Calculated properties

At the DFT (LDA) level, cubic ZrNH (F4̄3m, No. 216) (compare: mixture) shows a volume V calculated within the local density approximation (LDA) of 10.07 Å3/atom and a LDA formation energy of -1.379 eV/atom.